Simulation summary

Crystal	Space group	Case	Theory	Remark	Result
monoclinic HfO₂	-	molybdenum at the hafnium position, charge +2, no free-carrier scattering, 1e20 defects/cm³, averaged over directions	PBEsol (partly with r2SCAN force constants) + T-matrix and Boltzmann transport	the same calculation in r2SCAN missed its lab check on dopants that give free carriers; the defect's scattering is probably a little low; the host's anharmonic force constants fit less well than usual	thermal conductivity (lattice part, 200 K) 18.3 W m-1 K-1; thermal conductivity (lattice part, 400 K) 8.81 W m-1 K-1; thermal conductivity (lattice part, 600 K) 6.01 W m-1 K-1
the gas-phase dissociative electron attachment e⁻ + Al(iBu)Cl2 → AlCl2 + iBu⁻	-	-	B2GP-PLYP-D3(BJ)//ωB97X-D3(BJ)	not checked against measurements	0 K thermochemical threshold energy 3.37 eV
alpha-quartz SiO₂	P3₂21	oxygen vacancy complexed with germanium at the silicon position, charge -1, spin 1/2, about C1 symmetry, nucleus: Ge with 3 O at 1.84 to 1.87 Å and 1 Si at 2.62 Å, part of the defect and with the most spin	PBEsol on HSE06 geometries	a lower, rearranged state exists	⁷³Ge NQCC (eQV_zz/h) 48.4 MHz; ∫(ρ↑ − ρ↓) dV over the atom's Voronoi cell 0.324 electrons
N at the Σ5 (210)[001] symmetric tilt grain boundary in fcc Ir	-	interstitial, 3.03 solute atoms per nm²	PBEsol + Landauer transport	the same calculation in r2SCAN missed its lab check on pure metals' clean boundaries; the solute changed the boundary's structure	solute-induced increase in specific grain boundary resistance 0.167 fΩ m²; RA product 0.618 fΩ m²; mean electron reflectance 56.0 %; ballistic Landauer conductance per unit area 0.9069 ×10¹⁵ S/m²
amorphous indium gallium zinc oxide with an atomic ratio of In:Ga:Zn = 2:1:3	-	O atom (bonded to 3 In and 1 Zn; 2.89 Å from the defect) at an O vacancy holding two H (charge 0; as two H on metals; the missing O was bonded to 1 In and 2 Zn; nearest metals Zn at 2.2 Å, In at 2.2 Å, Zn at 2.4 Å, In at 2.9 Å and Zn at 3.2 Å)	r²SCAN	not checked against measurements; a learned potential made the glass; with the core hole its sign may differ	initial-state ΔBE(O 1s) vs. the O mean in the defect-free film 0.06 eV; O 1s binding energy shift without final-state effects, relative to the same atom in the absence of the defect 0.12 eV
amorphous silicon oxyfluoride (SiOF) whose F atomic fraction is 7% (represented by Si₃₆F₈O₆₈)	-	reaction Si-F + H2 → Si-H + HF of one molecule with one Si-F bond, at one 1.59 Å bond picked for a low transition state, with the attacked Si bonded to F at 1.59, O at 1.61, O at 1.61 and O at 1.61 Å, and the leaving F to 1 Si	r2SCAN+rVV10	the glass is a bond-switching model	zero-point contribution to the precursor-state energy (referenced to the gas-phase molecule and pristine glass) 0.05 eV; zero-point vibrational energy (ZPVE) correction to the saddle-point energy relative to the free molecule and the gas-free glass 0.12 eV; zero-point vibrational energy correction to ΔE_rxn (from the separated molecule and glass, by-product taken out to the gas phase) 0.14 eV
reaction CoCp2* + O* → Co(cyclo[CCHCHCHCH])(Cp)* + OH* on Co(0001)	-	-	RPBE//rev-vdW-DF2	-	activation energy Ea (reference: reactants adsorbed separately) 1.11 eV
amorphous indium gallium zinc oxide with an atomic ratio of In:Ga:Zn = 1:1:2	-	O atom (bonded to 1 In, 1 Ga and 2 Zn at 1.88 to 2.31 Å), defect-free, quenched sample 5	r2SCAN with semicore states	such values missed their lab check; a learned potential made the glass; the sign means little, as η is near 1	oxygen-17 quadrupolar coupling C_Q -3.41 MHz
amorphous-phase InGaZnO₄	-	O atom (bonded to 1 In, 1 Ga and 1 Zn; 3.47 Å from the defect) at an O vacancy holding one H (charge -1; as H on metal; the missing O was bonded to 3 In and 1 Ga; nearest metals Ga at 2.0 Å, Ga at 2.2 Å, In at 2.3 Å, In at 2.3 Å and In at 2.9 Å)	HSE06 on r2SCAN geometries	such values missed their lab check; a learned potential made the glass; metals trap two of the electrons, and in HSE06 such forms are almost never as stable as charge +1; includes a lasting rearrangement of the glass	oxygen-17 quadrupolar coupling C_Q 5.35 MHz
BaGe₃	P6₃/mmc	r2SCAN structure	r2SCAN+SOC + Boltzmann transport with a constant mean free path	the same calculation in r2SCAN missed its lab check; so anisotropic that a polycrystal's value can lie far from the mean	weak-field ordinary Hall coefficient at 295 K with the magnetic field along the a axis -2.42 ×10⁻¹⁰ m³/C; ordinary Hall resistivity per unit field ρH/B at 295 K for weak B along c (negative for electron-like conduction) -26.9 ×10⁻¹⁰ m³/C; orientationally averaged weak-field ordinary Hall coefficient at 295 K -10.6 ×10⁻¹⁰ m³/C
the gas-phase dissociation BMe(OiPr) → BMe + OiPr	-	-	r2SCAN-D4//ωB97X-D3(BJ)	not checked against measurements	dissociation energy at 0 K 4.96 eV
w-AlN with 25% Sc on the cation sublattice, ordered as complete columns parallel to c	-	stress-free, Al36Sc12N48 cell	HSE06	the same calculation in r2SCAN+rVV10 missed its lab check	electronic dielectric constant in the basal plane 4.61; ε∞ parallel to c 4.77
gas-phase reaction AlH2Et → AlH2 + Et	-	-	a collision-limit estimate on CCSD(T)//PBE0-D3(BJ)	not checked against measurements	log₁₀ of the upper-bound high-pressure-limit rate coefficient in s⁻¹ at 200 °C -16.5; log₁₀ of the upper-bound high-pressure-limit rate coefficient in s⁻¹ at 300 °C -10.4; log₁₀ of the upper-bound high-pressure-limit rate coefficient in s⁻¹ at 400 °C -6.1
gas-phase ion-pair formation e⁻ + MgMe(NH2) → MgMe⁺ + NH2⁻ + e⁻	-	-	ωB97M-V//ωB97X-D3(BJ)	not checked against measurements	0 K thermochemical threshold energy 9.53 eV
Zn(NiPr₂) + Cl⁻ channel of DEA to gaseous ZnCl(NiPr₂)	-	-	ωB97M-V//ωB97X-D3(BJ)	not checked against measurements	0 K thermochemical threshold energy 1.12 eV
cluster of 4 W atoms on a single layer of 1T-HfS₂	-	lowest flat-lying form	r2SCAN+rVV10	the flat form isn't level	closest W···W contact within the cluster 2.37 angstrom; closest contact with a surface S atom 2.30 angstrom; Q_Bader of the cluster 1.80 e; cluster net spin magnetic moment from Hirshfeld analysis 0.0 Bohr magnetons; adhesion energy relative to the free cluster frozen in its supported geometry (positive = bound) 8.07 eV
the gas-phase reaction NbF5 → NbF4 + F	-	-	a collision-limit estimate on ωB97M-V//PBE0-D3(BJ)	not checked against measurements	log₁₀ of the upper-bound high-pressure-limit rate coefficient in s⁻¹ at 200 °C -38.3; log₁₀ of the upper-bound high-pressure-limit rate coefficient in s⁻¹ at 300 °C -28.5; log₁₀ of the upper-bound high-pressure-limit rate coefficient in s⁻¹ at 400 °C -21.6
a-InGaZnO (In:Ga:Zn = 2:2:1) with one O atom replaced by N	-	charge +1, as N bonded to an O, with O bonded to Zn at 1.96 Å, In at 2.20 Å, Ga at 2.31 Å, and N bonded to Ga at 1.94 Å, Ga at 2.00 Å, Zn at 2.08 Å	r²SCAN	a learned potential made the glass	interatomic distance of the O–N bond 1.547 angstrom; highest harmonic wavenumber of the defect with the host atoms frozen 760 cm^-1; Bader partial charge on that oxygen -0.91 e; Bader partial charge on that nitrogen -0.95 e
the gas-phase oxidative addition Cu(acac) + H2 → CuH2(acac)	-	acac: acetylacetonate	r2SCAN-D4 on a saddle from the learned potential OrbMol-v2	not checked against measurements; DFT didn't confirm this saddle	transition-state electronic energy relative to the separated reactants (triplet path, step 1 of 2) 194.8 kJ/mol; transition-state electronic energy relative to the separated reactants (triplet path, step 2 of 2) 228.7 kJ/mol
gas-phase reaction SiF3(OEt) → SiF2(OEt) + F	-	-	PBE0-D3(BJ)	-	bond strength as the dissociation enthalpy at T = 298 K 656.3 kJ mol⁻¹; ΔS_rxn at 298 K and 1 bar 154 J/(mol K)
ZrBe5	P6/mmm	r2SCAN structure	LAK + Boltzmann transport with a constant mean free path	not checked against measurements	transverse orbital magnetoresistance Δρ/ρ at Bλ = 100 T nm (averaged over three axes) 1.8 %; transverse orbital magnetoresistance Δρ/ρ at Bλ = 1000 T nm (averaged over three axes) 74 %; orbital Δρ∥/ρ0 averaged over three axes at Bℓ = 100 T·nm 0.47 %; orbital Δρ∥/ρ0 averaged over three axes at Bℓ = 1000 T·nm 6.5 %
N-for-O substitution in amorphous In-Zn oxide with 1 In to every 5 Zn	-	at an O site originally bonded to Zn at 2.00 Å, Zn at 2.11 Å, In at 2.15 Å, In at 2.21 Å	r²SCAN	a learned potential made the glass; not checked against measurements, and a related check on crystals missed; a single hole may be bound too weakly; one site in one model	(+/0) thermodynamic transition level below the conduction band edge 0.21 eV; (0/−) thermodynamic transition level below the conduction band edge 0.22 eV; (+/0) thermodynamic transition level above the valence band edge 0.84 eV; (0/−) thermodynamic transition level above the valence band edge 0.82 eV
the gas-phase dissociative ionization e⁻ + MgH → Mg + H⁺ + 2 e⁻	-	-	B2GP-PLYP-D3(BJ)//ωB97X-D3(BJ)	not checked against measurements	0 K thermochemical threshold energy 14.81 eV
gas-phase reaction TiCp(OiPr)3 → TiCp(OiPr)2 + OiPr	-	-	ωB97M(2)//PBE0-D3(BJ)	not checked against measurements	bond strength as the dissociation enthalpy at T = 298 K 371.6 kJ mol⁻¹
MoCl₅ on the bare rhodium (111) surface	-	coverage 1.01 per nm², intact	vdW-DF2	the same calculation in r2SCAN+rVV10 missed its lab check; the clean slab may have lower forms	ΔE_ads (negative means binding) -2.94 eV
the reaction Ti(N(CH3)2)3(Cp)* → Ti(N(CH3)2)2(Cp)* + N(CH3)2* on N/Ti-terminated TiN(100)	-	-	rev-vdW-DF2	-	r(Ti···N) of the scissile bond in the transition structure 2.78 angstrom; ν‡ (magnitude of the imaginary frequency, fixed slab) 148 cm^-1; net adsorbate charge at the transition state from Bader analysis -0.49 e; ZPE(TS) − ZPE(reactant state) 0.03 eV
reaction Mo((CH3)3CN)2(N(CH3)2)2* → Mo((CH3)3CN)(N(CH3)2)2* + (CH3)3CN* on Mo(110) precovered with 1.1 (CH3)3CN per nm²	-	1.75 nm² cell	harmonic transition-state theory on rev-vdW-DF2	this method missed its lab check on clean surfaces' barriers; an adsorbed state may be short-lived; only an estimate, as no saddle converged; may be too fast, as any rise to the separated fragments isn't counted	log10 k_fwd (s⁻¹) at 200 °C 7.4; log10 k_fwd (s⁻¹) at 300 °C 8.5; log10 k_fwd (s⁻¹) at 400 °C 9.3
a parallel bilayer of H-MoTe2 in AbA BcB stacking	-	under a vertical pressure of 1 GPa, sites lettered from the bottom, anions in capitals	HSE06 on r2SCAN+rVV10 geometries	not checked against measurements	VB edge position at Γ relative to E_vac on the upper side -5.155 eV; contribution of layer 1 from the bottom to the valence band maximum 47 %; contribution of layer 2 from the bottom to the valence band maximum 53 %; K-point conduction-band minimum (CBM) measured from the upper-surface vacuum level -3.772 eV; layer-projected weight of the conduction band minimum (CBM) on layer 1 from the bottom 100 %; layer-projected weight of the conduction band minimum (CBM) on layer 2 from the bottom 0.00 %
gaseous SbClBr2	-	name: dibromochloroantimony	binary-encounter-Bethe (BEB) theory on Hartree-Fock orbitals with an ωB97M-V threshold	not checked against measurements	total electron ionization cross section at 12 eV 0.466 Å²; total electron ionization cross section at 15 eV 2.68 Å²; total electron ionization cross section at 20 eV 6.60 Å²; total electron ionization cross section at 30 eV 11.3 Å²; total electron ionization cross section at 50 eV 14.5 Å²; total electron ionization cross section at 70 eV 14.7 Å²
clean InN(112̄0) surface	-	reaction GaCH3(g) → GaCH3* (adsorption of a growth species), 1.40 nm² cell	rev-vdW-DF2//r2SCAN+rVV10	not checked against measurements	adsorption energy E_ads (negative if bound) -2.31 eV
Ru(0001) + (2×2)-O_hcp at θ = 1/4	-	reaction Ru(EtCp)2 → C14H17Ru* + H* (by C-H scission, with the H going to the surface's O; Ru(EtCp)2 = bis(ethylcyclopentadienyl)ruthenium), 1.01 nm² cell	r2SCAN+rVV10	the saddle covers only part of the step	H–O separation at the saddle point for the bond that forms 1.42 angstrom; dTS(C–H) of the bond cleaved in the reaction 2.41 angstrom; lower limit on the imaginary-mode wavenumber at the TS 608 cm^-1
gaseous Al(CH2CHCH2)(N(CH3)2)2	-	10 Pa in 100 Pa of N2	unimolecular rate theory on ωB97M-V//PBE0-D3(BJ)	this method missed its lab check on main-group rates	common logarithm of the total one-step unimolecular decomposition rate constant, in s⁻¹, at 100 °C -9.5; common logarithm of the total one-step unimolecular decomposition rate constant, in s⁻¹, at 200 °C -4.8; common logarithm of the total one-step unimolecular decomposition rate constant, in s⁻¹, at 300 °C -1.7; common logarithm of the total one-step unimolecular decomposition rate constant, in s⁻¹, at 400 °C 0.5; temperature at which the overall one-step unimolecular dissociation rate reaches 0.01 s⁻¹ 285 °C